Calculated properties

Within r2SCAN, an Ag_{Si} center in 4H-silicon carbide (Si_h site, net magnetic moment 1 μB at q = -2 and 0 μB at q = -3, not the lowest-energy form but a metastable one at q = -3) (remark: such values missed their lab check) is found to have a Franck–Condon relaxation energy in charge state -2 after a vertical transition from charge state -3 of 0.23 eV, a dimensionless Huang–Rhys coupling constant S for the defect relaxing in charge state -2 from its charge -3 geometry of 2.9, an effective harmonic phonon energy of the q = -2 potential energy curve in the -2/-3 configuration coordinate diagram of 64 meV, a Franck–Condon relaxation energy in charge state -3 after a vertical transition from charge state -2 of 0.24 eV, a dimensionless Huang–Rhys coupling constant S for the defect relaxing in charge state -3 from its charge -2 geometry of 3.0 and an effective harmonic phonon energy of the q = -3 potential energy curve in the -2/-3 configuration coordinate diagram of 67 meV.

Ta_Rh in Rh(110) (site depth 1.2 Å) was studied in rev-vdW-DF2 (remark: this method missed its lab check on pure metals), where its substitution energy E_sub (Ta on the Rh site, elemental solid reference states) equals -2.37 eV and its energy of segregation from the corresponding site 5.2 Å deep to this site (negative if favorable) equals -0.26 eV.

Within ωB97M-V//ωB97X-D3(BJ), the gas-phase dissociative electron attachment e⁻ + TeH(SMe) → Te(SMe)⁻ + H (remark: not checked against measurements) is found to have a thermodynamic threshold energy at 0 K of 0.61 eV.

Within r2SCAN+rVV10, NH3 adsorbed on GaN(0001), with three F for every four top Ga atoms (coverage 0.95 per nm², intact) (remark: the slab has an unscreened polarization field; a bond of the surface opens) is found to have a closest bonding distance of adsorbate N to surface Ga of 1.98 Å, a shortest H···F hydrogen-bond distance (adsorbate N-H donor) of 1.97 Å and a largest change in N-H bond length on adsorption of 0.013 Å.

Ta(NMe2)5 adsorbed on bare rutile SnO2(110) (coverage 0.78 per nm², intact) was studied in RPBE-D3//r2SCAN+rVV10 (remark: not checked against measurements; partly dissociated, with a bond stretched by over 18%; the gap nearly closes, so it's sensitive to the cell and method; depends on the slab's thickness), where its E_slab+ads − E_slab − E_ads,free equals -1.80 eV.

Within rev-vdW-DF2//PBE0-D3(BJ), the gas-phase reaction NbCl4 → NbCl3 + Cl (remark: not checked against measurements) is found to have a Δ_rH(298 K) of 423.3 kJ/mol.

Within r2SCAN+rVV10//rev-vdW-DF2, the reaction Ru(dmbd)* → Ru* + dmbd* on Ru(10-15) (dmbd: 2,3-dimethylbutadiene) (remark: the same calculation in rev-vdW-DF2 missed its lab check) is found to have an E_TS − E_IS, with the adsorbed reactant as initial state of 0.43 eV.

Within ωB97M-V//ωB97X-D3(BJ), the gas-phase reaction e + PdI → I⁺ + Pd + 2e (remark: not checked against measurements; includes a large, rough spin-orbit shift) is found to have a thermodynamic threshold energy at 0 K of 12.21 eV.

the aqueous equilibrium [VO2(C2H4O2)(H2O)3]⁺ ⇌ [VO(C2H3O2)(OH)2(H2O)] + H2O + H⁺ (ligand, in any protonation state: acetate) was studied in PBE0-D3(BJ)/SMD//B3LYP-D4 with no outer waters and a literature proton hydration energy (remark: the same calculation in ωB97M-V/SMD missed its lab check; the method's mean absolute error on like measurements is 4.1 log units), where its pKa (25 °C) equals -5.2.

Within r2SCAN, an O_{i} center in bixbyite indium(III) oxide (charge 0, atom: O with 1 O at 1.50 Å and 3 In at 2.13 to 2.23 Å, bonded to the defect's own O) is found to have a ground-state partial charge on oxygen from Bader analysis of -0.74 e and a Δq_Bader(O) relative to the pristine bulk of 0.55 e.

Within HSE06 on r2SCAN geometries, an O atom (bonded to 2 In, 1 Ga and 1 Zn; 2.84 Å from the defect) at an O vacancy (charge 0; the missing O was bonded to 3 In and 1 Zn; nearest metals Zn at 1.7 Å, In at 1.8 Å, In at 2.6 Å, In at 3.1 Å and In at 3.3 Å) in amorphous phase of InGaZnO4 (3 K/ps quench) (remark: such values missed their lab check; a learned potential made the glass) is found to have a ¹⁷O quadrupole coupling C_Q (eQV_zz/h) of -3.24 MHz.

Within PBEsol, interstitial F in Cu (Fm-3m) (remark: not checked against measurements) is found to have a relative formation energy of F (most stable site = 0) of 0.98 eV.

Within rev-vdW-DF2//r2SCAN+rVV10, the reaction MoCl5 → MoCl4* + Cl* (with one of the surface's O pulled off it and onto the Mo in the product's settled form, so that the unit has no bond to the surface) on amorphous Al2O3 with 7.2 OH/nm² (1.11 nm² periodic slab model) (remark: r2SCAN+rVV10 missed its lab check on barriers; a higher saddle may lie on the way; one patch of a glass that a learned potential made; other bonds change too; the slab has a lower form) is found to have an apparent barrier (transition state vs. separated reactants) of -1.41 eV.

Within HSE06-D3(BJ)//r2SCAN+rVV10, the reaction O-AlBr2* + H → O-AlBr* + HBr (ligand's removal by a hydrogen atom; following O-H* + AlBr3 → O-AlBr2* + HBr; the grafted Al is bonded to one O and one OH of the surface) on (101) face of α-cristobalite (SiO2) bearing 4.9 single silanols (≡Si–OH) per square nanometre (computational cell spanning 1.63 nm^2) (remark: not checked against measurements) is found to have an E(separated products) − E(separated reactants) of 0.94 eV, a reaction energy ΔE_r before product desorption, referenced to the separated reactants of 0.58 eV and an energy change on desorption of the product molecule (adsorbed → gas) of 0.36 eV.

interstitial O in amorphous In-Ga oxide (In:Ga = 1:5) (charge -1, with O bonded to Ga at 1.91 Å, Ga at 2.01 Å, In at 2.15 Å) was studied in r2SCAN (remark: a learned potential made the glass), where its QTAIM charge of that O atom equals -1.07 e.

Within r2SCAN, a Co_{Ga} center in β-gallium(III) oxide (lowest formation energy configuration for each q) (remark: the spin is unsure; not checked against measurements) is found to have a relaxation volume ΔV_rel of the 0 charge state of -3.3 Å3, a slope of the defect formation energy versus biaxial strain in the (001) plane (tensile positive) for charge state 0 of 53 meV/% and a slope of defect formation energy vs. axial tensile strain, uniaxial stress in the [100] direction, q = 0 of 11 meV/%.